formula	space group	case	functional	result
Al6N5P	P3m1	-	PET-MAD-S 1.6 (machine-learned potential)	bulk modulus 163 GPa
NbW3Si8	Cmmm	-	MACE-MPA-0 (machine-learned potential)	volume 14 Å³ per atom
Sc2MnSiN4	P-6m2	-	SCAN	density of states within about 0.2 eV of the Fermi level 0.106 states/eV per atom; spin polarisation near the Fermi level -19.45 %; largest spin moment on one atom 4.139 μB
NbSnO4	Cmmm	P = 9 GPa	DFT (PBEsol)	calculated band gap 0.0 eV
AlPtCu2	P2/m	-	SCAN	volume 13 Å³ per atom
La2ScTiO6	I4/m	-	PW91	density of states at the Fermi level 0.523 states/eV per atom
K2GeBr6	P4/mnc	-	r2SCAN meta-GGA	calculated smallest direct gap 1.304 eV
AlB5P6	Amm2	P = 2 GPa	PBE+D3(BJ)	volume 15 Å³ per atom